First-principles data

- InGa3S6 [Pc]: r2SCAN+rVV10 atomic volume 22.4 Å3/atom
- kesterite Ag₂ZnSiS₄: HSE06 with spin-orbit coupling difference between the direct and fundamental band gaps (HSE06+SOC) 0.16 eV, SOC-induced band gap narrowing (HSE06) 0.02 eV
- Pt₂GeSi [Pmn2₁, no. 31]: r2SCAN ρ 12.94 g/cm^3, energy relative to competing phases 17 meV per atom, cohesive energy per atom 5.55 eV atom⁻¹, Fermi-level density of states 0.22 per eV per atom
- Rh4Zn3Ge [Im-3m]: r2SCAN first-step mass loss due to Zn release 28.8 %